Calculated properties

compound	symmetry	case	method	remark	result
tetragonal PtMo2Ti3	P4/mmm, tetragonal	-	BEEF-vdW	-	density of states within about 0.2 eV of the Fermi energy 0.979 states/eV per atom
YVO3	Pnma	(001) surface, 7.8 Å film	DFT (PBEsol)	-	density of states within about 0.2 eV of the Fermi energy 0.417 states/eV per atom; electron spin polarization in an energy window around EF 99.78 %; maximum site-projected spin moment 1.548 μ_B
Ni2Mn	-	(001) thin film, approximately 11 Å thick, {100} in cubic notation, with iron replacing the outermost manganese	HSE06 hybrid DFT	-	density of states within about 0.2 eV of the Fermi energy 0.324 states/eV per atom; electron spin polarization in an energy window around EF -28.09 %; maximum site-projected spin moment 3.861 μ_B
orthorhombic Pd3HfSc2Ge3(010) surface	Amm2, orthorhombic	d_slab = 11.6 Å	HSE06 hybrid DFT	-	density of states within about 0.2 eV of the Fermi energy 0.316 states/eV per atom
cubic GaAgScLa(110) surface	F-43m, cubic	d_slab = 7.6 Å	HSE06 hybrid DFT	-	density of states within about 0.2 eV of the Fermi energy 0.662 states/eV per atom
YZrCo2	P4/mmm	(110) surface, 4.5 Å film	DFT-LDA	doubtful	density of states within about 0.2 eV of the Fermi energy 1.056 states/eV per atom
MnHfSb2	P-3m1	(10-10) surface, 10.3 Å film	HSE06 hybrid DFT	-	density of states within about 0.2 eV of the Fermi energy 0.342 states/eV per atom; electron spin polarization in an energy window around EF -3.01 %; maximum site-projected spin moment 4.271 μ_B
AlNiPt2Co2	-	(010) thin film, roughly 7 angstroms thick, using the ordered phase's crystallographic axes, outermost aluminum atoms replaced by ruthenium	DFT (PBEsol)	-	density of states within about 0.2 eV of the Fermi energy 1.368 states/eV per atom; electron spin polarization in an energy window around EF -47.21 %; maximum site-projected spin moment 1.847 μ_B
orthorhombic AlGaNAs	Pmn2_1, orthorhombic	-	r2SCAN meta-GGA	-	density of states within about 0.2 eV of the Fermi energy 0.045 states/eV per atom
SrMg2Pt	Cmcm	-	v2-sregTM	-	density of states within about 0.2 eV of the Fermi energy 0.563 states/eV per atom
tetragonal In3AuBa(100) surface	I4mm, tetragonal	d_slab = 4.7 Å	HSE06 hybrid DFT	-	density of states within about 0.2 eV of the Fermi energy 0.692 states/eV per atom
tetragonal NiThSi	I4_1md, tetragonal	-	DFT-LDA	-	density of states within about 0.2 eV of the Fermi energy 0.916 states/eV per atom
tetragonal SnTiZr(101) surface	P4/nmm, tetragonal	d_slab = 10.6 Å	DFT (PBEsol)	-	density of states within about 0.2 eV of the Fermi energy 1.281 states/eV per atom
orthorhombic Ni2Co2GeSi3(110) surface	Fmm2, orthorhombic	d_slab = 11.0 Å	HSE06 hybrid DFT	-	density of states within about 0.2 eV of the Fermi energy 0.133 states/eV per atom; maximum site-projected spin moment 1.581 μ_B
tetragonal Cu3ScY2(101) surface	P4/mmm, tetragonal	d_slab = 15.9 Å	HSE06 hybrid DFT	-	density of states within about 0.2 eV of the Fermi energy 0.567 states/eV per atom
monoclinic Au6HfMg5(100) surface	C2/m, monoclinic	d_slab = 20.9 Å	DFT (PBEsol)	-	density of states within about 0.2 eV of the Fermi energy 0.386 states/eV per atom
cubic GaAu2Zr	Fm-3m, cubic	-	PBEsol+SOC	doubtful	density of states within about 0.2 eV of the Fermi energy 0.376 states/eV per atom; mean Fermi speed 6.879 10⁵ m/s
monoclinic PtBa2As2	C2/m, monoclinic	-	WC	-	density of states within about 0.2 eV of the Fermi energy 0.418 states/eV per atom
tetragonal Pd2RuHf3(110) surface	P4/mmm, tetragonal	d_slab = 4.5 Å	HSE06 hybrid DFT	-	density of states within about 0.2 eV of the Fermi energy 0.614 states/eV per atom
tetragonal ZrYGe(100) surface	I4/mmm, tetragonal	d_slab = 8.2 Å	r2SCAN+SOC	-	density of states within about 0.2 eV of the Fermi energy 1.176 states/eV per atom
cubic NiCoAs(110) surface	F-43m, cubic	d_slab = 5.7 Å	DFT (PBEsol)	-	density of states within about 0.2 eV of the Fermi energy 0.660 states/eV per atom
tetragonal Pt4Mo(100) surface	I4/m, tetragonal	d_slab = 15.5 Å	HSE06 hybrid DFT	-	density of states within about 0.2 eV of the Fermi energy 0.536 states/eV per atom
tetragonal Co3MoTi4(110) surface	P4/mmm, tetragonal	d_slab = 8.5 Å	HSE06 hybrid DFT	-	density of states within about 0.2 eV of the Fermi energy 0.445 states/eV per atom
Cu5Ta	-	(101) thin film, approximately 10 Å in thickness, {301}-oriented in the parent tetragonal frame, platinum in place of the outermost copper	BEEF-vdW	-	density of states within about 0.2 eV of the Fermi energy 0.491 states/eV per atom
cubic AlAu2Zr(110) surface	Fm-3m, cubic	d_slab = 7.0 Å	r2SCAN+SOC	-	density of states within about 0.2 eV of the Fermi energy 0.692 states/eV per atom
ZrIrCoZn	F-43m	(110) surface, 10.8 Å film	MS-PBEl	-	density of states within about 0.2 eV of the Fermi energy 0.640 states/eV per atom
orthorhombic TiGe(001) surface	Cmcm, orthorhombic	d_slab = 5.5 Å	r2SCAN meta-GGA	-	density of states within about 0.2 eV of the Fermi energy 0.374 states/eV per atom
tetragonal AgCo5Ti4(110) surface	P4/mmm, tetragonal	d_slab = 6.3 Å	r2SCAN meta-GGA	-	density of states within about 0.2 eV of the Fermi energy 0.785 states/eV per atom
orthorhombic Pt3RhV2(110) surface	Pmm2, orthorhombic	d_slab = 8.7 Å	r2SCAN+SOC	-	density of states within about 0.2 eV of the Fermi energy 1.026 states/eV per atom
tetragonal CoMnSe2	P-4m2, tetragonal	2D sheet, thickness of 4 layers	MVS	-	density of states within about 0.2 eV of the Fermi energy 0.739 states/eV per atom; electron spin polarization in an energy window around EF -15.35 %; maximum site-projected spin moment 3.880 μ_B
hexagonal Fe3W2P(10-10) surface	P6_3/mmc, hexagonal	d_slab = 4.1 Å	DFT (PBEsol)	-	density of states within about 0.2 eV of the Fermi energy 1.276 states/eV per atom; electron spin polarization in an energy window around EF -21.21 %; maximum site-projected spin moment 1.999 μ_B
trigonal TaHfCN(11-20) surface	P3m1, trigonal	d_slab = 9.3 Å	r2SCAN+D3(BJ)	-	density of states within about 0.2 eV of the Fermi energy 0.420 states/eV per atom